Computed values

When AgSbS (Pnma, #62) is calculated with r2SCAN, with the LDA for the positron, the positron lifetime in the perfect crystal is 249 ps.

We ran r²SCAN on LaPd2Pt3 (P6/mmm) and found that its bulk modulus is 175 GPa.

When the (112) surface of Co4Be3Ge (P4/mmm) is calculated with r²SCAN (remark: on (112), N next to Co, H to Be and Co), the energy of NH3's fragments side by side in r2SCAN is -1.44 eV.

When the (410) surface of ScRh4Si2 (Pnma, #62) is calculated with r²SCAN (remark: on (410), next to Rh and Sc), the barrier to splitting adsorbed N2 in r2SCAN is 2.16 eV, the barrier to splitting gaseous N2 in r2SCAN is 1.16 eV, the energy of N2's fragments side by side in r2SCAN is -0.41 eV and the transition-state energy for splitting N2 in r2SCAN is 1.160 eV.

When NbIrGe (Pnma, #62) is calculated with r²SCAN, the shear modulus is 103 GPa and the Young's modulus is 271 GPa.

We ran r2SCAN+rVV10 on the neutral V_O defect in Mg3TeO6 (R-3, #148) (O-rich) and found that its formation energy is 3.95 eV.

When CuGaSnS4 (P4_122, #91) is calculated with r2SCAN+rVV10, the shear modulus is 40 GPa and the Young's modulus is 104 GPa.

When the (0001) surface of GaHf3N2 (P6_3/mmc, #194) is calculated with the study of adsorption in HSE06 (starting from r2SCAN's structures), the adsorption energy of H by HSE06 is -1.44 eV.

When CoGa11Se30 (P1, #1) is calculated with r2SCAN+rVV10 (remark: the magnetic order is undecided), the largest atomic moment is 1.89 μB, the magnetisation is 0.02 T and the lead of parallel spins over the best other order is 0.0 meV per magnetic atom.

We ran r2SCAN+D4 on Ta2NbTe6 (C2/m, #12) and found that its volume is 27.1 Å³ per atom.

When Ge2Te3 (P-31m, #162) is calculated with r²SCAN, the formation energy is -0.03 eV per atom.

When the P_S defect in Cd4ZnS5 (R3m, #160) is calculated with the study of a defect (r2SCAN, along one configuration coordinate), the defect's Huang-Rhys factor is 14.0 and the room-temperature width of the acceptor's emission band is 0.35 eV.

We ran r²SCAN on MoP4 (C2/c, #15) and found that its magnetic moment is 0.00 μB per atom.

We ran r²SCAN on V3Ga2N (P4132) and found that its shear modulus is 122 GPa and its Young's modulus is 309 GPa.

We ran HSE06 on Cs12FeIr3F28 (Immm) and found that its formation energy is -2.46 eV per atom.

We ran r²SCAN on BaLaTi2O6 (P4/mmm, #123) (remark: the magnetic order is undecided) and found that its magnetic moment is 0.02 μB per atom.